Computed values

## Pb4TeSSe2(1 1 0) (P4mm), film thickness 6.1 Å
DFT-HSE06 results
EA: 3.01 eV

## wurtzite zinc sulphide(11-20), film thickness 7.7 Å
DFT-PBEsol results
EA: 3.24 eV
measured: ZnS (zincblende, F-43m): electron affinity = 3.9 eV

## SiGe(0001) (R-3m), 19.4-Å-thick slab passivated with hydrogen
DFT-r2SCAN results
EA: 3.69 eV

## zinc blende aluminum arsenide(1 1 0), film thickness 12.2 Å
DFT-PBE results
EA: 4.29 eV
measured: AlAs (F-43m): electron affinity = 3.5 eV (approximate value)